First-principles data

With HSE06 on r2SCAN geometries, we obtain for an O atom (bonded to 3 In and 1 Ga at 1.98 to 2.25 Å) in InGaZnO4 (amorphous, quench rate = 270 K/ps) (quenched structure 5, no defects) (remark: such values missed their lab check; a learned potential made the glass; the sign means little, as η is near 1) a ¹⁷O quadrupole coupling C_Q (eQV_zz/h) of 1.06 MHz.